formula; symmetry; case; functional; remark; result
AuIn3Bi3; I4mm; -; GGA-PBEsol; -; volume 26.3 Å³/atom
D022 NbPd3; I4/mmm; +3% biaxial strain in the (110) plane; GGA-PBEsol; -; computed band gap 0.00 eV
Ga4B3N6As; R3m; -; PET-OMat-S (machine-learned potential); -; volume 10.4 Å³/atom
ordered Ba0.5Sr0.5F; R-3m; -; PET-MAD-S 1.6 (machine-learned potential); without LO-TO splitting; highest zone-center phonon frequency 282 cm-1
VNb2S3Se3; P3m1; -; r2SCAN+SOC; -; "density of states within about 0.2 eV of the Fermi level 0.592 states/eV per atom; largest spin moment on one atom 1.332 μB; largest orbital moment on one atom, in size 0.022 μB"
FePt3; I4/mmm; -; GGA-PBEsol; "not the ground state; doubtful"; magnetocrystalline anisotropy (positive for an easy axis) 0.253 meV/atom
Y2Zr2O7; Fd-3m; uniaxial [001] strain of +3.6%, laterally clamped; HSE; -; computed band gap 4.48 eV
CoPd5; R32; biaxial ε∥ = -1%, (0001) plane; PBEsol+DMFT; -; "largest lasting moment of a d shell in the paramagnet 1.913 μB; largest instantaneous moment of a d shell 2.039 μB"
Sr2PdI; P21/m; -; GGA-PBEsol; -; mean distance from the Pd site to its 9 nearest neighbours 3.095 Å
Fe3Co; P2/m; -; BEEF-vdW; -; "density of states within about 0.2 eV of the Fermi level 0.485 states/eV per atom; mean Fermi velocity 4.436 10⁵ m/s; spin polarisation near the Fermi level -34.90 %; largest spin moment on one atom 2.563 μB"
Rh2NiCu2Al5; Cm; -; GGA-PBEsol; -; formation energy -0.56 eV/atom
Pd5Ni4; C2/m; -; PET-OMat-S (machine-learned potential); -; "shear modulus (Hill average) 57.57 GPa; Young's modulus (Hill average) 155.5 GPa; Poisson's ratio (Hill average) 0.351; longitudinal speed of sound in a polycrystal 4.879 km/s; transverse speed of sound in a polycrystal 2.339 km/s; elastic Debye temperature 329.3 K"